DFT results

Task: estimate the r2SCAN result for the point defect F_i in cubic wolfram (space group Im-3m) (most stable site, F next to 4 W).
Answer: vibrational energy ħω of F in the fixed host (lowest of three modes) 49 meV, vibrational energy ħω of F in the fixed host (middle of three modes) 73 meV and vibrational energy ħω of F in the fixed host (highest of three modes) 73 meV

Task: estimate the r2SCAN result for fluorine trapped by the silicon vacancy in cubic trinickel silicide (space group Pm-3m) (F next to 12 Ni) (remark: it has a very soft mode at the vacancy, so its vibrations are rough).
Answer: vibrational energy ħω of F in the fixed host (lowest of three modes) 3 meV, vibrational energy ħω of F in the fixed host (middle of three modes) 3 meV and vibrational energy ħω of F in the fixed host (highest of three modes) 3 meV

Task: estimate the r2SCAN result for fluorine trapped by the titanium vacancy in tetragonal TiAlN2 (space group I41/amd) (F next to 2 Ti and 5 N and 1 Al, one Al atom moved from its own site to a site of Ti).
Answer: vibrational energy ħω of F in the fixed host (lowest of three modes) 37 meV, vibrational energy ħω of F in the fixed host (middle of three modes) 53 meV and vibrational energy ħω of F in the fixed host (highest of three modes) 64 meV

Q: What does r2SCAN give for fluorine trapped by the titanium vacancy in cubic titanium(III) nitride (space group Fm-3m) (F next to 3 Ti and 4 N)?
A: The vibrational energy ħω of F in the fixed host (lowest of three modes) is 37 meV, the vibrational energy ħω of F in the fixed host (middle of three modes) is 62 meV and the vibrational energy ħω of F in the fixed host (highest of three modes) is 62 meV.

Q: What does r2SCAN give for the point defect F_i in cubic ScAl (space group Pm-3m) (most stable site, F next to 2 Al and 4 Sc)?
A: The vibrational energy ħω of F in the fixed host (lowest of three modes) is 20 meV, the vibrational energy ħω of F in the fixed host (middle of three modes) is 26 meV and the vibrational energy ħω of F in the fixed host (highest of three modes) is 26 meV.

Q: What does r2SCAN give for migration of the F interstitial in hexagonal tantalum(III) nitride (space group P-6m2) (at the highest saddle for diffusion in three dimensions, F next to 3 N and 4 Ta, host N displaced off the lattice sites)?
A: The vibrational energy ħω of F in the fixed host (lower of two modes across the path) is 59 meV and the vibrational energy ħω of F in the fixed host (higher of two modes across the path) is 86 meV.

Q: What does r2SCAN give for F trapped at a vacancy of Al in PtAl2 (space group Fm-3m) (F next to 2 Al, one Pt atom moved from its own site to a site of Al)?
A: The vibrational energy ħω of F in the fixed host (lowest of three modes) is 16 meV, the vibrational energy ħω of F in the fixed host (middle of three modes) is 39 meV and the vibrational energy ħω of F in the fixed host (highest of three modes) is 47 meV.

Task: estimate the r2SCAN result for migration of the F interstitial in cubic scandium trialuminide (space group Pm-3m) (at the highest saddle for diffusion in three dimensions, F next to 3 Al and 2 Sc).
Answer: vibrational energy ħω of F in the fixed host (lower of two modes across the path) 37 meV and vibrational energy ħω of F in the fixed host (higher of two modes across the path) 50 meV

Task: estimate the r2SCAN result for the point defect F_i in cubic trinickel aluminide (space group Pm-3m) (most stable site, F next to 1 Al and 3 Ni) (remark: run without spin, though r2SCAN would give the crystal moments).
Answer: vibrational energy ħω of F in the fixed host (lowest of three modes) 53 meV, vibrational energy ħω of F in the fixed host (middle of three modes) 53 meV and vibrational energy ħω of F in the fixed host (highest of three modes) 58 meV

Task: estimate the RPBE result for migration of the F interstitial in cubic nickel (space group Fm-3m) (ferromagnetic, at the highest saddle for diffusion in three dimensions, F next to 6 Ni).
Answer: vibrational energy ħω of F in the fixed host (lower of two modes across the path) 47 meV and vibrational energy ħω of F in the fixed host (higher of two modes across the path) 48 meV

Q: What does r2SCAN give for the point defect F_i in cubic ruthenium monoaluminide (space group Pm-3m) (most stable site, F next to 2 Al and 2 Ru)?
A: The vibrational energy ħω of F in the fixed host (lowest of three modes) is 35 meV, the vibrational energy ħω of F in the fixed host (middle of three modes) is 35 meV and the vibrational energy ħω of F in the fixed host (highest of three modes) is 55 meV.

Task: estimate the r2SCAN result for the point defect F_i in cubic gold dialuminide (space group Fm-3m) (another low site, F next to 2 Al, 1.50 Å from the nearest ideal Al site).
Answer: vibrational energy ħω of F in the fixed host (lowest of three modes) 8 meV, vibrational energy ħω of F in the fixed host (middle of three modes) 33 meV and vibrational energy ħω of F in the fixed host (highest of three modes) 66 meV

Q: What does r2SCAN give for F trapped at a vacancy of Ru in RuSi (space group Pm-3m) (F next to 3 Si and 1 Ru)?
A: The vibrational energy ħω of F in the fixed host (lowest of three modes) is 24 meV, the vibrational energy ħω of F in the fixed host (middle of three modes) is 31 meV and the vibrational energy ħω of F in the fixed host (highest of three modes) is 38 meV.

Task: estimate the r2SCAN result for the point defect F_i in cubic Mo3Al (space group Pm-3n) (another low site, F next to 1 Al and 3 Mo, 1.47 Å from the nearest ideal Al site).
Answer: vibrational energy ħω of F in the fixed host (lowest of three modes) 49 meV, vibrational energy ħω of F in the fixed host (middle of three modes) 49 meV and vibrational energy ħω of F in the fixed host (highest of three modes) 55 meV

Q: What does r2SCAN give for migration of the F interstitial in orthorhombic titanium monosilicide (space group Pnma) (at the highest saddle for diffusion along [010], F next to 1 Si and 2 Ti)?
A: The vibrational energy ħω of F in the fixed host (lower of two modes across the path) is 55 meV and the vibrational energy ħω of F in the fixed host (higher of two modes across the path) is 63 meV.

Q: What does r2SCAN give for migration of the F interstitial in cubic elemental rhodium (space group Fm-3m) (at the highest saddle for diffusion in three dimensions, F next to 6 Rh)?
A: The vibrational energy ħω of F in the fixed host (lower of two modes across the path) is 33 meV and the vibrational energy ħω of F in the fixed host (higher of two modes across the path) is 34 meV.

Q: What does r2SCAN give for F migration by the interstitial mechanism in Mo (space group Im-3m) (at the highest saddle for diffusion in three dimensions, F next to 5 Mo)?
A: The vibrational energy ħω of F in the fixed host (lower of two modes across the path) is 51 meV and the vibrational energy ħω of F in the fixed host (higher of two modes across the path) is 80 meV.